Compound, Symmetry, Case, Method, Remark, Result
1T-SnSe2, P-3m1, "sheet, 1 layer", r2SCAN+D3(BJ), -, harmonic mean of the directional hole effective masses 0.370 m_e
Mg2SnSiP4, I-4, -, PBE+D3, -, harmonic mean of the directional hole effective masses 0.388 m_e; ω_max(Γ) of the simulation cell 462.5 cm⁻¹; mixing energy relative to MgSiP₂ and MgSnP₂ in the I4̄2d structure 4.029 meV/atom
Hf₂SnSiO₈, "P1̄, #2", -, GGA-PBE, -, harmonic mean of the directional hole effective masses 2.047 m_e
Al3In3P5As, P1, -, PBE+D3(BJ), -, harmonic mean of the directional hole effective masses 0.301 m_e
Li₂SeO₄, "P2₁/c, #14", -, GGA-PBE, doubtful, harmonic mean of the directional hole effective masses 6.830 m_e
GaAl₅As₂P₄, "Pm, #6", -, GGA-PBEsol, -, harmonic mean of the directional hole effective masses 0.275 m_e
ScIn5Y2N8, Pm, -, optB88-vdW, doubtful, harmonic mean of the directional hole effective masses 0.605 m_e
ordered Sn₀.₅Ge₀.₅S₂, "P2/m, #10", -, PBE+D3(BJ), doubtful, harmonic mean of the directional hole effective masses 1.017 m_e